Computed values

LDA run on PtPdSi2 (P21/m), (010) surface, 5.3 Å film (remark: doubtful: it includes the strain energy of another functional's geometry) finished: specific surface energy = 1.8 J/m²
r2SCAN run on Cu5Pd6Ta (Cmmm), (0 1 0) surface, thickness t = 17.6 Å finished: specific surface energy = 1.6 J/m²
PBEsol run on HfZr4TiN6 (Pm), O substituting for N (next to 2 Ti and 4 Zr), 1 in 12 finished: density of states within about 0.4 eV of the Fermi energy = 0.348 states/eV per atom
r²SCAN+rVV10 run on Ag3PSe4 (Pmn21), indium dopant on a silver site (site 2 of 2), substituted fraction x = 1/12 finished: calculated widest gap in the density of states around E_F = 0.956 eV, calculated energy separation between the highest filled and lowest empty states = 0.956 eV
r²SCAN+SOC run on Ag2Zn3Ga2 (C2/m) (remark: doubtful: it includes the strain energy of another functional's geometry) finished: formation energy per atom = 0.1 eV per atom
HSE06 run on Y3PAs2 (C2/m) finished: calculated E_gap = 0.0 eV
AM05 run on WAl12 (Im-3), Zn substituting for Al, 1 in 24 finished: density of states within about 0.4 eV of the Fermi energy = 0.384 states/eV per atom
MACE-MPA-0 (machine-learned potential) run on NaTePO5 (P-1) finished: Hill-averaged shear modulus G_H = 21.84 GPa, E_VRH = 53.43 GPa, Poisson's ratio (Hill) = 0.223, speed of sound (longitudinal, polycrystalline) = 4.036 km/s, transverse wave speed c_T in a polycrystalline solid = 2.410 km/s, Debye temperature derived from elastic moduli = 326.1 K
HSE06 run on Au4Ti (I4/m), (1 0 0) surface, thickness t = 6.5 Å finished: density of states within about 0.2 eV of the Fermi energy = 0.545 states/eV per atom
HSE06 run on Sr2BaO3 (Immm), (1 0 0) surface, thickness t = 7.4 Å finished: calculated minimum vertical band gap = 2.834 eV
HSE06 run on Ta2Te3, chlorine dopant on a tellurium site (site 2 of 3) in a sheet, substituted fraction x = 1/18 finished: density of states within about 0.4 eV of the Fermi energy = 0.247 states/eV per atom
PBEsol run on In31V (I4/mmm) finished: density of states within about 0.4 eV of the Fermi energy = 0.483 states/eV per atom, spin polarization near the Fermi level = 7.53 %, highest spin moment of any atom = 2.793 μB